Computed values

With PBE, we obtain for zinc silicon nitride (space group R3m) (under biaxial strain of +1% in the (0001) plane) an a of 3.116 Å, a c-axis lattice parameter of 15.62 Å, a theoretical density of 4.607 g cm⁻³, a mean nearest-neighbour (NN) spacing of 1.797 Å, a shortest center-to-vertex distance in the Si coordination polyhedron of 1.661 Å and a first-shell Si bond distance (max.) of 1.661 Å.
With PBEsol, we obtain for ordered Sn0.4Ge0.2Si0.4 (space group R3m) an a of 4.194 Å, a c-axis lattice parameter of 51.43 Å, a theoretical density of 4.658 g cm⁻³, a mean nearest-neighbour (NN) spacing of 2.531 Å, a shortest center-to-vertex distance in the Ge coordination polyhedron of 2.389 Å and a first-shell Ge bond distance (max.) of 2.656 Å.
Calculations on MgFeB3O7 (space group Cmme) with PBE+U yield an a of 7.866 Å, a length of lattice vector b of 11.85 Å and a c-axis lattice parameter of 4.525 Å.
Calculations on In2AlNP2 (space group P3m1) (at 4.5 GPa) with PBE yield an a of 3.765 Å, a c-axis lattice parameter of 9.612 Å, a theoretical density of 4.681 g cm⁻³, a mean nearest-neighbour (NN) spacing of 2.295 Å and an average P-site bond length (4 nearest neighbors) of 2.432 Å.
With PBE, we obtain for ScSn3As4 (space group Pm-3m) an a of 5.745 Å, a theoretical density of 6.137 g cm⁻³ and a mean nearest-neighbour (NN) spacing of 2.872 Å.
Calculations on lanthanum lutetium oxide (space group R-3c) with PBEsol yield an a of 5.940 Å, a c-axis lattice parameter of 14.26 Å, a theoretical density of 8.275 g cm⁻³, a mean nearest-neighbour (NN) spacing of 2.213 Å, a shortest center-to-vertex distance in the La coordination polyhedron of 2.308 Å and a first-shell La bond distance (max.) of 2.308 Å.
With PBE, we obtain for Ca2MgPbGe2 (space group P-4m2) (P-4m2 ordering, 33% unlike pairs) an a of 5.050 Å, a c-axis lattice parameter of 6.809 Å, a theoretical density of 4.370 g cm⁻³ and a mean nearest-neighbour (NN) spacing of 3.034 Å.
Calculations on Mn3PtNi8 (space group P4/mmm) (under biaxial strain of +3.6% in the (001) plane) with PBE yield an a of 3.760 Å, a c-axis lattice parameter of 10.32 Å, a theoretical density of 9.439 g cm⁻³, a mean nearest-neighbour (NN) spacing of 2.531 Å, a shortest center-to-vertex distance in the Ni coordination polyhedron of 2.514 Å and a first-shell Ni bond distance (max.) of 2.659 Å.
With PBE, we obtain for CaZrIr6Si4 (space group P6/mmm) (at 6 GPa) an a of 5.443 Å, a c-axis lattice parameter of 7.368 Å, a theoretical density of 12.27 g cm⁻³, a mean nearest-neighbour (NN) spacing of 2.530 Å, a shortest center-to-vertex distance in the Si coordination polyhedron of 2.399 Å and a first-shell Si bond distance (max.) of 2.443 Å.
Calculations on In3AlB2P6 (space group Cm) (at 2.5 GPa) with r2SCAN yield an a of 14.33 Å, a length of lattice vector b of 3.705 Å, a c-axis lattice parameter of 8.952 Å, a theoretical density of 4.209 g cm⁻³, a mean nearest-neighbour (NN) spacing of 2.168 Å and a mean distance between the P site and its first-shell neighbors of 2.095 Å.
Calculations on SnPtSSe3 (space group P3m1) with r2SCAN+D3(BJ) yield an a of 3.729 Å, a c-axis lattice parameter of 11.51 Å, a theoretical density of 6.985 g cm⁻³ and a mean nearest-neighbour (NN) spacing of 2.569 Å.
Calculations on Ni3Sn2Sb2 (space group Cm) with LDA yield an a of 12.04 Å, a length of lattice vector b of 3.991 Å, a c-axis lattice parameter of 5.206 Å, a theoretical density of 8.977 g cm⁻³, a mean nearest-neighbour (NN) spacing of 2.545 Å and an angle β between the conventional lattice vectors a and c of 103.6 deg.
Calculations on In2GaAlN4 (space group Cm) with PBE yield an a of 12.36 Å, a length of lattice vector b of 3.361 Å, a c-axis lattice parameter of 5.866 Å, a theoretical density of 5.886 g cm⁻³, a mean nearest-neighbour (NN) spacing of 1.989 Å and an angle β between the conventional lattice vectors a and c of 117.7 deg.
Calculations on TaSiC2 (space group P3m1) (under biaxial strain of +2% in the (0001) plane) with PBEsol yield an a of 3.278 Å, a c-axis lattice parameter of 16.07 Å, a theoretical density of 7.765 g cm⁻³, a mean nearest-neighbour (NN) spacing of 1.967 Å, a shortest center-to-vertex distance in the C coordination polyhedron of 1.875 Å and a first-shell C bond distance (max.) of 2.124 Å.
With PBE, we obtain for In5AlP2As4 (space group Pm) (under biaxial strain of -2.4% in the (001) plane) an a of 7.219 Å, a length of lattice vector b of 4.154 Å, a c-axis lattice parameter of 10.59 Å, a theoretical density of 5.035 g cm⁻³, a mean nearest-neighbour (NN) spacing of 2.542 Å and a shortest center-to-vertex distance in the As coordination polyhedron of 2.481 Å.
With LDA, we obtain for η2-AlCu (space group C2/m) (ε_[001] = -1.2%, uniaxial) an a of 11.81 Å, a length of lattice vector b of 4.026 Å, a c-axis lattice parameter of 6.686 Å, a theoretical density of 5.735 g cm⁻³, a mean nearest-neighbour (NN) spacing of 2.412 Å and a shortest center-to-vertex distance in the Cu coordination polyhedron of 2.352 Å. Experiment gives unstrained AlCu (η, C2/m) a density of 5.31 g/cm³.
With PBEsol, we obtain for ordered InP0.2As0.8 (space group I-4) (under biaxial strain of +1% in the (001) plane) an a of 9.652 Å, a c-axis lattice parameter of 5.975 Å, a theoretical density of 5.398 g cm⁻³, a mean nearest-neighbour (NN) spacing of 2.601 Å, a shortest center-to-vertex distance in the As coordination polyhedron of 2.638 Å and a first-shell As bond distance (max.) of 2.643 Å.
With PBE, we obtain for NaBaTiBiO6 (space group F-43m) an a of 8.182 Å, a theoretical density of 6.222 g cm⁻³, a mean nearest-neighbour (NN) spacing of 2.176 Å, a shortest center-to-vertex distance in the O coordination polyhedron of 1.980 Å and a first-shell O bond distance (max.) of 2.111 Å.
Calculations on Ti4CrMoN6 (space group C2/m) (ε_[100] = +3.6%, uniaxial) with PBEsol yield an a of 5.328 Å, a length of lattice vector b of 8.817 Å, a c-axis lattice parameter of 5.095 Å, a theoretical density of 6.248 g cm⁻³, a mean nearest-neighbour (NN) spacing of 2.079 Å and a shortest center-to-vertex distance in the Mo coordination polyhedron of 2.143 Å.
With PBEsol, we obtain for NbW4MoC6 (space group P-6m2) an a of 2.915 Å, a c-axis lattice parameter of 16.99 Å, a theoretical density of 13.23 g cm⁻³ and a mean nearest-neighbour (NN) spacing of 2.186 Å.
Calculations on IrCr2O6 (space group P42/mnm) with PBE+U yield an a of 4.558 Å and a c-axis lattice parameter of 9.191 Å.
With rVV10, we obtain for Sn2WMoS8 (space group Pmm2) (-1.5% biaxial strain in the (100) plane) an a of 3.453 Å, a length of lattice vector b of 11.56 Å, a c-axis lattice parameter of 6.371 Å, a theoretical density of 5.054 g cm⁻³, a mean nearest-neighbour (NN) spacing of 2.472 Å and a shortest center-to-vertex distance in the Sn coordination polyhedron of 2.684 Å.
With PBEsol, we obtain for GeSi2O6 (space group C222) (at 2 GPa) an a of 5.117 Å, a length of lattice vector b of 8.969 Å, a c-axis lattice parameter of 5.651 Å, a theoretical density of 2.878 g cm⁻³, a mean nearest-neighbour (NN) spacing of 1.625 Å and an average Ge-site bond length (4 nearest neighbors) of 1.725 Å.
With PBE, we obtain for Er2Cr15Ga2C3 (space group R-3m) an a of 8.683 Å and a c-axis lattice parameter of 12.69 Å.
Calculations on Cd2LiGe (space group F-43m) (at 1.5 GPa) with r2SCAN yield an a of 6.721 Å, a theoretical density of 6.659 g cm⁻³, a mean nearest-neighbour (NN) spacing of 2.910 Å, a shortest center-to-vertex distance in the Li coordination polyhedron of 2.910 Å, a first-shell Li bond distance (max.) of 2.910 Å and a dilatation ΔV/V of -2.669 %.
With PBE, we obtain for CoNi3AgCd3 (space group P4mm) an a of 4.182 Å, a c-axis lattice parameter of 7.084 Å, a theoretical density of 9.117 g cm⁻³ and a mean nearest-neighbour (NN) spacing of 2.605 Å.
With PBEsol, we obtain for BaPbZr2O6 (space group Cm) (under biaxial strain of -2.25% in the (100) plane) an a of 6.064 Å, a length of lattice vector b of 5.749 Å, a c-axis lattice parameter of 8.141 Å, a theoretical density of 7.290 g cm⁻³, a mean nearest-neighbour (NN) spacing of 2.142 Å and a shortest center-to-vertex distance in the Zr coordination polyhedron of 2.026 Å.
Calculations on Sr2HfTiO6 (space group P4/m) (ε_[001] = -1.5%, uniaxial) with PBEsol yield an a of 5.620 Å, a c-axis lattice parameter of 3.993 Å, a theoretical density of 6.552 g cm⁻³, a mean nearest-neighbour (NN) spacing of 2.098 Å, a shortest center-to-vertex distance in the Sr coordination polyhedron of 2.612 Å and a first-shell Sr bond distance (max.) of 3.039 Å.
With r2SCAN+D3(BJ), we obtain for elemental sulfur (space group P3221) (under biaxial strain of -0.75% in the (0001) plane) an a of 7.480 Å, a c-axis lattice parameter of 4.360 Å, a theoretical density of 2.268 g cm⁻³, a mean nearest-neighbour (NN) spacing of 2.056 Å, a shortest center-to-vertex distance in the S coordination polyhedron of 2.053 Å and a first-shell S bond distance (max.) of 2.064 Å. Experiment gives unstrained S (rhombic α, Fddd) a density of 2.07 g/cm³ (293 K).
With PBEsol, we obtain for ordered Ga0.75Al0.25N (space group Pm) (under biaxial strain of -1% in the (001) plane) an a of 5.090 Å, a length of lattice vector b of 3.132 Å, a c-axis lattice parameter of 5.512 Å, a theoretical density of 5.521 g cm⁻³, a mean nearest-neighbour (NN) spacing of 1.911 Å and a shortest center-to-vertex distance in the Ga coordination polyhedron of 1.927 Å.
With PBEsol, we obtain for Zr3MoN4 (space group Cmmm) an a of 6.297 Å, a length of lattice vector b of 8.973 Å, a c-axis lattice parameter of 3.193 Å, a theoretical density of 7.837 g cm⁻³, a mean nearest-neighbour (NN) spacing of 2.236 Å and a shortest center-to-vertex distance in the Zr coordination polyhedron of 2.225 Å.
With PBE, we obtain for PdNi3 (space group Cmmm) an a of 5.149 Å, a length of lattice vector b of 7.208 Å, a c-axis lattice parameter of 2.619 Å, a theoretical density of 9.652 g cm⁻³ and a mean nearest-neighbour (NN) spacing of 2.573 Å.